Calculated properties

formula	system	theory	remark	result
3C-SiC	N$_\text{i}$, total magnetic moment 1 μB for q = +2 and 0 μB for q = +1	HSE	the spin is unsure; such values missed their lab check	relaxation energy (charge +2, from the geometry of charge +1) 0.50 eV; Huang Rhys factor (charge +2, from the geometry of charge +1) 8.0; effective phonon energy (charge +2, along the +2/+1 configuration coordinate) 57 meV; relaxation energy (charge +1, from the geometry of charge +2) 0.54 eV; Huang Rhys factor (charge +1, from the geometry of charge +2) 8.0; effective phonon energy (charge +1, along the +2/+1 configuration coordinate) 62 meV
SiHBr$_2$ adsorbed on the W(110) surface	-	RPBE//rev-vdW-DF2	the same calculation in rev-vdW-DF2 missed its lab check; some starts fell apart, so it may be short-lived	formation energy (against HBr(g), SiH4(g) and H2(g)) -2.99 eV